DFT results

crystal & system & functional & remark & result \\
\hline
an adlayer of NH3 on Al/Sc-terminated Al3Sc(111) & 1.16 nm² cell & r2SCAN+rVV10//rev-vdW-DF2 & not checked against measurements & average adsorption energy per adsorbate at a coverage of 0.9 nm⁻² (negative if bound) -1.11 eV; average adsorption energy per adsorbate at a coverage of 3.4 nm⁻² (negative if bound) -0.96 eV; average adsorption energy per adsorbate at a coverage of 4.3 nm⁻² (negative if bound) -0.79 eV; average adsorption energy per adsorbate at a coverage of 5.2 nm⁻² (negative if bound) -0.66 eV \\
regular Hf-O bond near the interface of HfO2/nitrided SiO2 on Si(001) & 1.1 Å into the amorphous SiO2 from interface 2, the first interface of SiO2 with HfO2, total charge 0, reaction: Hf-O + H2O → Hf-OH + H-O & HSE06 & one path at one site in one model; no saddle lies above both ends; not checked against measurements & forward activation energy 2.17 eV \\
gaseous tetraethoxysilane (Si(OEt)4) & C atom (bonded to 3 H and C; one of 4 alike), isolated gas-phase molecule & r2SCAN ΔSCF on r2SCAN+rVV10 geometries & - & C 1s core ionization energy (vacuum-level reference, calibrated using one measured peak) 290.43 eV; XPS chemical shift of C 1s vs. C bonded to 4 H in CH$_4$(g) -0.41 eV; initial-state C 1s chemical shift referenced to C bonded to 4 H atoms in the free CH$_4$ molecule 0.22 eV; final-state relaxation contribution to the C 1s chemical shift from carbon bonded to 4 hydrogen atoms in the free CH$_4$ molecule -0.63 eV \\
gaseous Ga2(NiPr2)2H4 in the saturated vapor over solid Ga2(NiPr2)2H4 & hypothetical C2/c molecular crystal with 2 formula units in the primitive cell, packing taken from the Al analog & r2SCAN-D4//rev-vdW-DF2 & the same calculation in rev-vdW-DF2 missed its lab check on differences between like compounds; melting and decomposition are ignored; this method overstates metal-organics' vapor pressures, on average over tenfold; a very soft mode may overstate the entropy and pressure & vapour-phase mole fraction at the temperature where the vapour pressure reaches 1 Torr 0.99 \\
gaseous GeCl3(OiPr) & name: trichloro(isopropoxy)germane & ωB97M-V//ωB97X-D3(BJ) & the ion is at best metastable & energy of the relaxed cation relative to the cation at the neutral geometry -0.74 eV \\
fluorine incorporated in place of oxygen in an amorphous InGaZnO$_4$ network quenched at 270 kelvin per picosecond & charge -1, as a fluoride ion, with two electrons trapped near it, with F bonded to Ga at 1.91 Å, Zn at 2.08 Å, In at 2.26 Å & r2SCAN & a learned potential made the glass; in a larger cell the conduction band may take its electrons & maximum harmonic wavenumber ν̃_max of the defect atoms, host held fixed 417 cm⁻¹; net atomic charge of that F from Bader analysis -0.77 e \\
gas-phase reaction HfCl3(OiPr) → HfHCl3 + Me2CO & - & transition-state theory on r2SCAN-D4//ωB97M-V & not checked against measurements; the saddle lies below the separated products & log10 of the high-pressure-limit rate constant in s⁻¹ at 200 °C -10.1; log10 of the high-pressure-limit rate constant in s⁻¹ at 300 °C -5.1; log10 of the high-pressure-limit rate constant in s⁻¹ at 400 °C -2.0 \\
amorphous HfO$_2$ with 6.7 OH/nm² & reaction [C6H6N]* + HfCl4 → Cl* + [C6H6N]HfCl3 at a full inhibitor layer of aniline (bound by aniline + OH* → C6H6N* + H2O; 4.2 per nm²), less one molecule per cell,, supercell area of 1.19 nm² & rev-vdW-DF2//r2SCAN+rVV10 & not checked against measurements; one patch of a glass that a learned potential made & reaction energy from the separated reactants to the separated products 0.20 eV \\